According to DFT (r2SCAN), an O atom (of a hydroxyl; neighbours Ga at 2.08 Å (which has 5 O), Zn at 2.11 Å (4 O), In at 2.19 Å (5 O); H at 0.973 Å; 0.97 Å from the defect) at an O vacancy holding two H (charge +2; as one H on metal and a hydroxyl; the missing O was bonded to 2 In and 1 Ga; nearest metals Ga at 1.8 Å, In at 2.1 Å, In at 3.0 Å, Ga at 3.7 Å and Ga at 3.7 Å) in amorphous InGaZnO4 (remark: such values missed their lab check; a learned potential made the glass) has an oxygen-17 quadrupolar coupling C_Q of -5.88 MHz and a quadrupolar asymmetry parameter η_Q of 0.49.